- tetragonal BeCd2SSe2 [I-4m2]: DFT-r2SCAN elastic stiffness constant C13 53.15 GPa, elastic stiffness constant C33 94.40 GPa, elastic stiffness constant C44 29.26 GPa, Poisson's ratio νH in the Hill approximation 0.333, speed of sound (longitudinal, polycrystalline) 4.311 km s⁻¹, aggregate shear-wave velocity VS 2.155 km s⁻¹
- CoF2 [P42/mnm], +2.25% shear strain between [100] and [001]: DFT-PBEsol net magnetic moment μ 1.0 Bohr magnetons per atom